cation-ordered rock-salt Li3NbO4(110)/rhombohedral KErS2(10-14) heterostructure, lattice match 2 | r2SCAN+rVV10 with HSE06 band edges (remark: 4f levels left out) | valence band offset (Li3NbO4 relative to KErS2) -2.48 eV | conduction band offset (Li3NbO4 relative to KErS2) -0.200 eV
rhombohedral AlF3(0001)/trigonal PtS2(0001) heterostructure | r2SCAN+rVV10 with HSE06 band edges | valence band offset (AlF3 relative to PtS2) -8.50 eV | conduction band offset (AlF3 relative to PtS2) 1.05 eV
cubic PbSe(100)/rhombohedral KLaS2(10-14) heterostructure | r2SCAN+rVV10 with HSE06 band edges | valence band offset (PbSe relative to KLaS2) 2.01 eV | conduction band offset (PbSe relative to KLaS2) -1.13 eV
Fm-3m Al(110) on P21 HfZrO4(001) [ferroelectric hafnia (100)], fit 4 | r2SCAN+rVV10 | closest atomic contact across the interface 1.80 Å | interface dipole Δ 0.616 eV